DFT results

At the r2SCAN meta-GGA level, YTa2O5N (space group P21) shows a mass per unit volume of 8.20 g/cm^3, an energy relative to competing phases of 52 meV per atom and a cohesive energy per atom of 7.39 eV atom⁻¹. According to r2SCAN meta-GGA, CaYSi4 (space group I-4m2) has a mass per unit volume of 3.34 g/cm^3, an energy relative to competing phases of 43 meV per atom, a cohesive energy per atom of 4.64 eV atom⁻¹ and a density of states at the Fermi energy of 0.32 per eV per atom. According to r2SCAN meta-GGA, WSi2N4 (space group P-6m2) has a mass per unit volume of 6.22 g/cm^3, an energy relative to competing phases of 5 meV per atom and a cohesive energy per atom of 6.31 eV atom⁻¹. According to r2SCAN+U+rVV10, VOF (space group P21/m) has a mass per unit volume of 4.75 g/cm^3 and an energy relative to competing phases of 20 meV per atom. In the lab, VOF (rutile, P42/mnm) shows a density of 4.41 g/cm³ (X-ray density, X-ray cell). According to r2SCAN meta-GGA, TiRu2Be (space group Fm-3m) has a mass per unit volume of 8.48 g/cm^3, an energy relative to competing phases of 168 meV per atom, a cohesive energy per atom of 5.70 eV atom⁻¹ and a density of states at the Fermi energy of 1.13 per eV per atom. According to r2SCAN meta-GGA, orthorhombic MoWB4 (space group Pmmn, orthorhombic) has a mass per unit volume of 9.38 g/cm^3, an energy relative to competing phases of 52 meV per atom, a cohesive energy per atom of 6.75 eV atom⁻¹ and a density of states at the Fermi energy of 0.11 per eV per atom. According to r2SCAN meta-GGA, trigonal Hf3ScNi3TlTe8 (space group P3m1, trigonal) has a mass per unit volume of 6.55 g/cm^3, an energy relative to competing phases of 54 meV per atom and a cohesive energy per atom of 4.42 eV atom⁻¹. According to r2SCAN+rVV10, orthorhombic TiCu2Se3 (space group Pmmn, orthorhombic) has a mass per unit volume of 5.34 g/cm^3, an energy relative to competing phases of 28 meV per atom and a cohesive energy per atom of 4.28 eV atom⁻¹. According to r2SCAN meta-GGA, tetragonal BeSiP2 (space group P-4m2, tetragonal) has a mass per unit volume of 2.47 g/cm^3, an energy relative to competing phases of 8 meV per atom and a cohesive energy per atom of 4.26 eV atom⁻¹. At the r2SCAN+rVV10 level, monoclinic Cu2Sb2Se3 (space group P2_1/m, monoclinic) shows a mass per unit volume of 5.85 g/cm^3, a cohesive energy per atom of 3.32 eV atom⁻¹ and a density of states at the Fermi energy of 0.133 per eV per atom. According to r2SCAN meta-GGA, Be2GeSiN4 (space group I-4) has a mass per unit volume of 4.15 g/cm^3, an energy relative to competing phases of 7 meV per atom and a cohesive energy per atom of 5.49 eV atom⁻¹. According to r2SCAN+rVV10, KBiO2 (space group C2/c) has a mass per unit volume of 6.31 g/cm^3, an energy relative to competing phases of -46 meV per atom and a cohesive energy per atom of 3.84 eV atom⁻¹. At the r2SCAN meta-GGA level, orthorhombic RuSi (space group Pnma, orthorhombic) shows a mass per unit volume of 7.99 g/cm^3, an energy relative to competing phases of 83 meV per atom, a cohesive energy per atom of 6.06 eV atom⁻¹ and a density of states at the Fermi energy of 0.64 per eV per atom. In the lab, RuSi (cubic) shows a density of 8.3 g/cm³ (from unit cell size, the other of two cubic modifications, X-ray powder diffraction). According to r2SCAN meta-GGA, tetragonal ZrHf2MgN4 (space group I4/mmm, tetragonal) has a mass per unit volume of 9.65 g/cm^3, an energy relative to competing phases of 18 meV per atom, a cohesive energy per atom of 6.75 eV atom⁻¹ and a density of states at the Fermi energy of 0.20 per eV per atom. According to r2SCAN meta-GGA, tetragonal ReNb5Ti4 (space group P4/m, tetragonal) has a mass per unit volume of 8.15 g/cm^3, an energy relative to competing phases of 45 meV per atom, a cohesive energy per atom of 5.87 eV atom⁻¹ and a density of states at the Fermi energy of 1.19 per eV per atom. At the r2SCAN meta-GGA level, Nb (space group Im-3m) shows a mass per unit volume of 8.57 g/cm^3, an energy relative to competing phases of 0 meV per atom, a cohesive energy per atom of 6.43 eV atom⁻¹ and a density of states at the Fermi energy of 1.42 per eV per atom. As measured, Nb (Im-3m) has a density of 8.57 g/cm³ (cubic, 298 K) and a cohesive energy of 7.47 eV per atom (0 K).